We ran DFT (r2SCAN) on monoclinic Sr2NiSi2 (2 0 -1) (C2/m) (treated as non-magnetic) and found that its surface energy is 0.60 J/m2.

When monoclinic Ag3CrF6 (0 1 1) (P21/c) is calculated with DFT (r2SCAN), the adsorption energy of whole H2 in r2SCAN is -0.42 eV.

We ran r²SCAN+rVV10 on cubic Rb2HgSe (Fm-3m) and found that its magnetic moment is 0.00 μB/atom.

We ran DFT (r2SCAN) on monoclinic FeAl (1 0 2) (P21/m) and found that its work function is 4.51 eV.

When triclinic Na2Mo3Se4 (P-1) is calculated with DFT (r2SCAN), the volume is 21.1 Å³/atom.

When orthorhombic MgCd2Te3 (Cmc21) is calculated with r²SCAN+rVV10, the density is 5.11 g/cm³, the energy above competing phases is 4 meV/atom and the cohesive energy is 2.68 eV/atom.

When tetragonal MgMnHfO4 (P4122) is calculated with r²SCAN+U, the bulk modulus is 146 GPa.

When trigonal Zr8O2N7 (P-3m1) is calculated with DFT (r2SCAN), the magnetic moment is 0.00 μB/atom.

We ran DFT (r2SCAN) on triclinic KCu15InGa8Al7Te32 (1 1 0) (P1) (remark: may be polar) and found that its surface energy is 0.34 J/m2.

We ran r²SCAN+rVV10 on orthorhombic LiGaSn2O6 (Pnn2) and found that its electrons' distance to the next band at their edge is 2.74 eV, its holes' least distance to the next band, among the states near their edge is 0.00 eV, its hole mass in the lightest direction is 1.35 mₑ, its hole mass in the heaviest direction is 15.25 mₑ, its distance from the holes' edge to the other spin's is 0.00 eV and its holes' distance to the next band at their edge is 0.17 eV.

We ran DFT (r2SCAN) on trigonal Hg2TiTeS (P-3m1) and found that its volume is 26.2 Å³/atom.

When rhombohedral CdNiPt3O8 (R-3m) is calculated with r²SCAN+U, the shear modulus is 55 GPa and the Young's modulus is 142 GPa.